Calculated properties

adsorbed Ni monomer on compressively strained Pt(111) (3%, biaxial) by RPBE (remark: not checked against measurements) → adatom migration barrier for hopping in the most favourable direction 0.197 eV